transition-state theory on rev-vdW-DF2//r2SCAN+rVV10 gives the reaction Hf(NMe2)4 → C8H23HfN4* + H* (by C-H scission; Hf(NMe2)4 = tetrakis(dimethylamido)hafnium) at a full inhibitor layer of 1,2,4-triazole (bound by triazole → C2H3N3*; 3.8 per nm²), less one molecule per cell, on clean (0001) facet of Ru (1.57 nm² supercell, gas pressure 10 Pa) (remark: not checked against measurements; an unconfirmed saddle; with estimated vibrations) a log10 of the rate constant of the reaction from the adsorbed state in s⁻¹ (250 °C) of 5.4.
transition-state theory on optB88-vdW//r2SCAN+rVV10 predicts that the reaction N-H* + HfCp2Me2 → N-Hf(C5H5)2Me* + CH4 (HfCp2Me2 = bis(cyclopentadienyl)dimethylhafnium) at a full inhibitor layer of acetylacetone (enol) (bound by Hacac + NH2* → C5H7O2* + NH3; 3.4 per nm²) on amorphous Si$_3$N$_4$ surface with 4.3 NH$_2$ nm⁻² and 4.3 NH nm⁻² (1.16 nm² supercell, gas pressure 10 Pa) (remark: not checked against measurements; from a constrained structure, not a true saddle; its edge-sharing tetrahedra may be unusually reactive; one patch of a glass that a learned potential made; the slab has a lower form; with estimated vibrations) has a log10 of the rate constant of the reaction from the adsorbed state in s⁻¹ (250 °C) of -66.9.
transition-state theory on HSE06-D3(BJ)//r2SCAN+rVV10 predicts that the reaction O-H* + Mo(PhEt)2 → O-Mo(PhEt)(PhEt·H)* (Mo(PhEt)2 = bis(ethylbenzene)molybdenum) at a full inhibitor layer of acetylacetone (enol) (bound by Hacac + OH* → C5H7O2* + H2O; 3.6 per nm²), less one molecule per cell, on amorphous Al2O3 with 7.2 OH per nm² (1.11 nm² cell, gas at 10 Pa) (remark: not checked against measurements; a lower path may exist; an unconfirmed saddle; crowded by its periodic images; one patch of a glass that a learned potential made; the slab has a lower form; with estimated vibrations) has a log10 of the rate constant of the reaction from the adsorbed state in s⁻¹ (250 °C) of -19.8.
transition-state theory on HSE06-D3(BJ)//r2SCAN+rVV10 predicts that the reaction Ru(CO)3(tmm·H)* + H2 → RuH(CO)3* + tmm·H2 on a-TiO$_2$ with chemisorbed Ru(CO)$_3$(tmm·H) (OH: 4.1 nm⁻², bound through O, formed from Ru(tmm)(CO)$_3$ + O-H*) (1.46 nm² supercell, gas pressure 10 Pa) (remark: not checked against measurements; one patch of a glass that a learned potential made; with estimated vibrations) has a log10 of the rate constant of the reaction from the adsorbed state in s⁻¹ (250 °C) of 0.0.
transition-state theory on rev-vdW-DF2//r2SCAN+rVV10 gives the reaction Hf(NO3)4 → HfN4O12* (with its ring open) at a full inhibitor layer of acetic acid (bound by AcOH → C2H3O2* + ½ H2; 7.4 per nm²), less one molecule per cell, on clean (110) facet of W (1.48 nm² supercell, gas pressure 10 Pa) (remark: not checked against measurements; a higher saddle may lie on the way; an unconfirmed saddle; the adsorbed precursor is ionized, so this holds only at about one per cell; the inhibitors move aside, over an unknown barrier; with estimated vibrations) a log10 of the rate constant of the reaction from the adsorbed state in s⁻¹ (250 °C) of 12.2.
transition-state theory on optB88-vdW//r2SCAN+rVV10 gives the reaction [C4H4N]* + Hf(NMe2)4 → NMe2* + [C4H4N]Hf(NMe2)3* (Hf(NMe2)4 = tetrakis(dimethylamido)hafnium) at a full inhibitor layer of pyrrole (bound by pyrrole → C4H4N* + ½ H2; 4.0 per nm²) on clean (111) facet of Cu (1.48 nm² supercell, gas pressure 10 Pa) (remark: not checked against measurements; with estimated vibrations) a log10 of the rate constant of the reaction from the adsorbed state in s⁻¹ (250 °C) of -7.2.
transition-state theory on HSE06-D3(BJ)//r2SCAN+rVV10 gives the reaction O-[C3H9Si]* + MoO2Cl2 → O-MoOCl2(O[C3H9Si])* at a full inhibitor layer of (dimethylamino)trimethylsilane (bound by SiMe3(NMe2) + H* → SiC3H9* + C2H7N; 2.5 per nm²), less one molecule per cell, on amorphous Si$_2$N$_2$O (1.7 NH$_2$/nm², 3.4 OH/nm², 3.4 NH/nm²) (1.18 nm² supercell, gas pressure 10 Pa) (remark: not checked against measurements; an unconfirmed saddle; its edge-sharing tetrahedra may be unusually reactive; one patch of a glass that a learned potential made; the slab has a lower form; with estimated vibrations) a log10 of the rate constant of the reaction from the adsorbed state in s⁻¹ (400 °C) of -4.5.
transition-state theory on optB88-vdW//r2SCAN+rVV10 gives the reaction [C4H10O2Si]H* + MoO2Cl2 → [C4H10O2Si]MoO2Cl* + HCl at a full inhibitor layer of butyltrihydroxysilane (bound by Si(nBu)(OH)3 + H* → SiC4H11O2* + H2O; 2.8 per nm²), less one molecule per cell, on amorphous SiO$_2$ surface bearing 4.1 OH groups per nm² (1.45 nm² supercell, gas pressure 10 Pa) (remark: not checked against measurements; an unconfirmed saddle; one patch of a glass that a learned potential made; the slab has a lower form; with estimated vibrations) a log10 of the rate constant of the reaction from the adsorbed state in s⁻¹ (400 °C) of 8.1.
transition-state theory on rev-vdW-DF2//r2SCAN+rVV10 gives the reaction Mo(PhEt)2 → C16H19Mo* + H* (by C-H scission, on the surface's metal atoms; Mo(PhEt)2 = bis(ethylbenzene)molybdenum) at a full inhibitor layer of bis(dimethylamino)dimethylsilane (bound by SiMe2(NMe2)2 → SiC4H12N* + C2H6N*; 1.1 per nm²), less one molecule per cell, on bare TiN(100) (1.78 nm² cell, gas at 10 Pa) (remark: not checked against measurements; from a constrained structure, not a true saddle; with estimated vibrations) a log10 of the rate constant of the reaction from the adsorbed state in s⁻¹ (250 °C) of 3.9.
transition-state theory on rev-vdW-DF2//r2SCAN+rVV10 gives the reaction GaMe3 → GaMe2* + Me* (GaMe3 = trimethylgallium) on amorphous HfO$_2$ surface bearing 6.7 OH groups per nm² (1.19 nm² supercell, gas pressure 10 Pa) (remark: this method missed its lab check on sticking probabilities; one patch of a glass that a learned potential made; with estimated vibrations) a log10 of the rate constant of the reaction from the adsorbed state in s⁻¹ (250 °C) of 5.2.
transition-state theory on rev-vdW-DF2//r2SCAN+rVV10 predicts that the reaction O-[C4H12NSi]* + Hf(NMe2)4 → O-Hf(NMe2)3* + [C4H12NSi]NMe2 (Hf(NMe2)4 = tetrakis(dimethylamido)hafnium) at a full inhibitor layer of bis(dimethylamino)dimethylsilane (bound by SiMe2(NMe2)2 + H* → SiC4H12N* + C2H7N; 3.1 per nm²), less one molecule per cell, on amorphous Ta$_2$O$_5$ surface bearing 4.7 OH groups per nm² (1.27 nm² supercell, gas pressure 10 Pa) (remark: not checked against measurements; from a constrained structure, not a true saddle; one patch of a glass that a learned potential made; other bonds change too; the slab has a lower form; the true top may be higher; with estimated vibrations) has a log10 of the rate constant of the reaction from the adsorbed state in s⁻¹ (250 °C) of -6.6.
transition-state theory on optB88-vdW//r2SCAN+rVV10 gives the reaction MoCp2H2 → MoH(C5H5)2* + H* (MoCp2H2 = bis(cyclopentadienyl)dihydridomolybdenum) at a full inhibitor layer of acetylacetone (enol) (bound by Hacac → C5H7O2* + ½ H2; 3.3 per nm²) on clean (110) facet of Mo (1.54 nm² supercell, gas pressure 10 Pa) (remark: not checked against measurements; a structure isn't fully relaxed; from a constrained structure, not a true saddle; the top may be a constrained point on the way into the layer; with estimated vibrations) a log10 of the rate constant of the reaction from the adsorbed state in s⁻¹ (250 °C) of -43.2.
transition-state theory on HSE06-D3(BJ)//r2SCAN+rVV10 gives the reaction O-H* + Ru(EtCp)2 → O-Ru(EtCp)* + EtCpH (Ru(EtCp)2 = bis(ethylcyclopentadienyl)ruthenium) at a full inhibitor layer of bis(dimethylamino)dimethylsilane (bound by SiMe2(NMe2)2 + H* → SiC4H12N* + C2H7N; 2.3 per nm²) on hydroxylated monoclinic ZrO$_2$($\bar{1}$11) facet bearing 4.5 bridging OH groups per square nanometer (1.33 nm² supercell, gas pressure 10 Pa) (remark: not checked against measurements; from a constrained structure, not a true saddle; its electronic state is in doubt; the reference layer relaxed to a lower form; with estimated vibrations) a log10 of the rate constant of the reaction from the adsorbed state in s⁻¹ (250 °C) of -53.9.
transition-state theory on rev-vdW-DF2//r2SCAN+rVV10 predicts that the reaction Ru(dmpd)2 → C14H21Ru* + H* (by C-H scission; Ru(dmpd)2 = bis(2,4-dimethylpentadienyl)ruthenium) on Cu2O(100) with 5.6 bridging OH per nm² (a model of copper's native oxide) (1.43 nm² cell, gas at 10 Pa) (remark: this method missed its lab check on sticking probabilities; with estimated vibrations) has a log10 of the rate constant of the reaction from the adsorbed state in s⁻¹ (250 °C) of 0.3.